Computed values

- a-InGaZnO4 surface at a coverage of 6.9 OH/nm², band of the antisymmetric deformation of CH3 bonded to Si (4 modes per cell) at the reacting site after the step O-H* + O-SiMe2(NMe2)* → (O)2SiMe2* + HNMe2 (earlier: SiMe2(NMe2)2 binds at O-H and loses NMe2 as HNMe2), cell area 1.2 nm²: r2SCAN+rVV10 (remark: not checked against measurements; one small patch, and a learned potential made the glass; the product may have lower forms) infrared intensity I⊥ (per cell, field perpendicular to the surface plane) 1.9 km/mol
- hydroxylated α-cristobalite SiO2(101) (single silanols, 4.9 OH/nm²), band of the symmetric C-H stretch of CH3 bonded to Si (3 modes per cell) at the reacting site before the step O-SiMe3* + InMe3 → O-InMe2* + SiMe4 (earlier: SiMe3(NMe2) binds at O-H and loses NMe2 as HNMe2), cell area 1.6 nm²: r2SCAN+rVV10 (remark: not checked against measurements) infrared intensity I⊥ (per cell, field perpendicular to the surface plane) 2.2 km/mol
- β-Si3N4(0001) with 6.0 NH2/nm² and 6.0 NH/nm², band of the bend of NH bonded to two Si (the higher in wavenumber of 2 such; one mode per cell) at the reacting site before the step N-H* + Ru(EtCp)(dmpd) → N-Ru(EtCp)* + Hdmpd (dmpd = 2,4-dimethylpentadienyl), cell area 1.5 nm²: r2SCAN+rVV10 (remark: not checked against measurements) infrared intensity I⊥ (per cell, field perpendicular to the surface plane) 9.4 km/mol
- Si(001)-(2×1) slab with the remaining surface sites passivated by hydrogen, band of the scissor of GeH2 bonded to two Ge (one mode per cell) at the reacting site after the step Ge2H6(g) → Ge2H5* + H* (at the two atoms of one dimer (bare Si and bare Ge)), cell area 2.4 nm²: r2SCAN+rVV10 (remark: not checked against measurements; the product may have lower forms) infrared intensity I⊥ (per cell, field perpendicular to the surface plane) 25 km/mol
- OH-covered monoclinic HfO2(-111) (2.3 terminal OH nm⁻², 2.3 bridging OH nm⁻²), band of the symmetric stretch of H bonded to Hf and Si (mixed with the antisymmetric stretch of H bonded to Hf and Si; 2 modes per cell) at the reacting site after the step O-H* + SiH3(NSi2H6) → O-SiH3* + disilazane, cell area 1.3 nm²: GGA-PBEsol (remark: not checked against measurements; the product may have lower forms) infrared intensity I⊥ (per cell, field perpendicular to the surface plane) 84 km/mol